crystal  space group  system  method  remark  result
zinc-blende gallium(III) arsenide  F$\bar{4}$3m, No. 216  $\mathrm{O_{As}}$-$\mathrm{Se_{As}}$ complex, charge +1, spin 1/2, about Cs symmetry, nucleus: As with 4 Ga at 2.44 to 2.46 Å, 2.46 Å from the atom with the most spin, mean of 2 alike  DD-PBE0 on HSE06 geometries  this charge is never the stable one; the isotropic part lacks core polarization  ⁷⁵As isotropic hyperfine coupling constant a$_{iso}$ 98.0 MHz; axial hyperfine interaction parameter b for ⁷⁵As (where A∥ = a + 2b) 26.6 MHz
added bromine atom in amorphous Ta$_2$N  -  in one cell, at the highest saddle of the easiest endless path, with nearby atoms Ta 2.53, Ta 2.59, Ta 2.61, Ta 2.64, Ta 2.72, Ta 2.78, Ta 2.84 Å away, without zero-point energy  PBEsol on rescaled r2SCAN geometries  not checked against measurements; a cell of the glass isn't fully settled; the settled glass's own saddles weren't calculated, which makes the barrier unsure; for H in metallic glasses such barriers are mostly above the measured ones; a learned potential made the glass  energy barrier to permeation per permeating atom measured from gas-phase Br$_2$ 3.10 eV
alpha-aluminium oxide  R$\bar{3}$c, No. 167  $\mathrm{C_{Al}}$-$\mathrm{Ge_{Al}}$ complex, charge 0, C3 symmetry, local vibrational mode: the only one  r²SCAN  its lab check passed, but had no case like this  ¹²C→¹³C isotope shift of the harmonic frequency for the defect's C atom -28.4 cm⁻¹
Si(110) surface with all other sites capped by H  -  gain peak (mostly the Si-H stretch of SiH bonded to three Si) in the infrared difference spectrum (after less before, reacting groups only, field normal to the surface, 20 cm-1 line width) of the step SiH2Cl2(g) → SiH2Cl* + Cl* (at two bonded surface atoms (bare Si and bare Si)), slab model with a cell area of 1.3 nm²  r2SCAN+rVV10  not checked against measurements; the product may have lower forms  per-cell gain in infrared absorption intensity, given as that of one equally tall line 6.8 km/mol